[DFT-PBEsol] PtPd2Cu9 (space group I4/mmm), I4/mmm ordering, 67% unlike pairs: calculated band gap = 0.0 eV